Calculated properties

NbMo3Co3 [P-6m2] | PBEsol | density of states within about 0.4 eV of the Fermi level 1.071 states/eV per atom | shear modulus (Hill average) 132.6 GPa | Young's modulus (Hill average) 342.8 GPa | highest zone-centre vibration of the computed cell 351.6 cm⁻¹ | energy of mixing from Mo4Co3 and Nb4Co3 in the P6/mmm structure -28.88 meV/atom | Poisson's ratio (Hill average) 0.292
Mg2Sc2Ag3 [R-3m] | r2SCAN+SOC | density of states within about 0.4 eV of the Fermi level 0.554 states/eV per atom
K2ZrTaO6 [Fm-3m], Sn substituting for Zr, 1 in 4 | r²SCAN | density of states within about 0.4 eV of the Fermi level 0.483 states/eV per atom
CoNiPt2 [P4/mmm] | r²SCAN | density of states within about 0.4 eV of the Fermi level 0.898 states/eV per atom | spin polarisation near the Fermi level -66.22 % | largest spin moment on one atom 2.200 μB
TaZn3 [P4/mmm], Cu on the Zn site (next to 4 Ta and 8 Zn), 1 in 24 | r²SCAN | density of states within about 0.4 eV of the Fermi level 0.233 states/eV per atom
SnSi7C2Ge6 [Imm2], neutral Si antisite on the Ge site (site 1 of 3), 32-atom cell | HISS | density of states within about 0.4 eV of the Fermi level 0.089 states/eV per atom
TiMo3S2Se6 [P3m1], neutral S vacancy (site 2 of 2), 48-atom cell | rVV10 | density of states within about 0.4 eV of the Fermi level 0.225 states/eV per atom
TaWGe [P31m], Nb on the Ta site, 1 in 9 | r2SCAN+SOC | density of states within about 0.4 eV of the Fermi level 0.376 states/eV per atom